Q: What does HSE06+D3 give for Ga2Bi2Te3S3 (space group Pm)?
A: The computed bandgap energy is 0.49 eV.

Q: What does r2SCAN give for FeBaS2O8 (space group P-3m1) ([0001] axis strained uniaxially by +1.5%)?
A: The magnetization M is 0.33 μB per atom.

Task: estimate the PBEsol result for PbZnY (space group P63/mmc).
Answer: electronic DOS in a window of about ±0.4 eV centered on the Fermi energy 0.203 states/eV per atom

Q: What does PBEsol give for BiAlMg2O6 (space group R3)?
A: The mean atomic volume is 10.7 Å³ per atom.

Q: What does TPSS give for Hf2FePdP2 (space group P-4m2)?
A: The formation enthalpy is -0.73 eV atom⁻¹.

Q: What does MACE-MPA-0 (machine-learned potential) give for AuNaSe (space group Cmme)?
A: The lowest zone-center optical phonon frequency (negative if imaginary) is 46.61 cm-1.

Q: What does HSE06 give for CuAuPb2S2F2 (space group P-4m2)?
A: The electron effective mass is 0.38 m₀.

Task: estimate the HSE06 result for VAu2BaSe4 (space group I222) (AFM stacking of FM (110) layers) (remark: doubtful).
Answer: computed bandgap energy 0.33 eV

Task: estimate the r2SCAN result for MgSr3Ba4Ge4 (space group Pm) (+0.75% biaxial strain parallel to (001)).
Answer: mean atomic volume 34.7 Å³ per atom

Task: estimate the HSE06 result for LuSeO3F (space group P-1) (remark: doubtful).
Answer: computed direct band gap 5.633 eV

Task: estimate the PBEsol result for KBa2O6Br (space group R-3) (on the lattice of KBa2O6I).
Answer: optical reflectivity at a wavelength of 589 nm 14.32 %, 589 nm refractive index 2.213, extinction coefficient κ (λ = 589 nm) 0.088, 193 nm refractive index 2.598 and extinction coefficient κ (λ = 193 nm) 0.538

Q: What does vdW-DF give for 6H-zinc sulfide (+1% biaxial strain parallel to (10-10))?
A: The strain energy is 1.348 meV atom⁻¹ and the average in-plane stress (tensile positive) is 1.090 GPa.

Task: estimate the r2SCAN+D3(BJ) result for GaBiSe2Te (space group R3m) (at a pressure of 8 GPa).
Answer: mean atomic volume 23.3 Å³ per atom

Task: estimate the MEAM (force field) result for FeMn3Ni3 (space group R3m) (+0.8% uniaxial strain along [0001]).
Answer: mean atomic volume 11.8 Å³ per atom

Q: What does HSE06 give for Ni2LaMgSb2 (space group P-3m1)?
A: The electronic DOS in a window of about ±0.2 eV centered on the Fermi energy is 0.343 states/eV per atom.

Task: estimate the MACE-MPA-0+D3(BJ) (machine-learned potential) result for In2Sc3BN6 (space group Pm).
Answer: formation enthalpy -0.94 eV atom⁻¹